DFT results

Within r²SCAN, Mn<sub>3</sub>Co<sub>4</sub>Al(101) [I4/mmm, no. 139] is found to have a surface energy of 2.65 J/m². Sc<sub>3</sub>Mo<sub>2</sub>Si<sub>3</sub>(11-20) [P6<sub>3</sub>/mcm, no. 193] was studied in r²SCAN, where its surface energy equals 2.02 J/m².